crystal; symmetry; theory; formation energy [eV atom⁻¹]
Pu2HgCuO8; P2/m; r²SCAN+U; -1.89
Ag2NaAsCl6; R3; r²SCAN+rVV10; -1.00